Calculated properties

| Compound | Symmetry | Theory | E_form [eV per atom] |
|---|---|---|---|
| CaBiCr2O6 | Pmn21 | r2SCAN+U | -2.26 |
| C12H12O2S | P1 | r2SCAN+rVV10 | -0.12 |
| Ca2Au9Sn | R-3m | r²SCAN | -0.35 |
| Y2Ni4InGe3 | P-4m2 | r²SCAN | -0.63 |
| IrPdAl2 | P4/mmm | r²SCAN | -0.93 |
| C22H10Br2F4 | P-1 | r2SCAN+rVV10 | -0.17 |
| Mn2VTe4 | C2/m | r²SCAN | -0.53 |
| Fe2Pu3N6 | I4/mmm | r²SCAN | -1.00 |
| Hf8C3N2 | C2/m | r²SCAN | -1.15 |
| TlCuPS3 | P21/c | r²SCAN | -0.44 |
| AgFeCr2O8 | P-3m1 | r2SCAN+U | -1.45 |
| Li2HfS3 | C2/m | r²SCAN | -1.74 |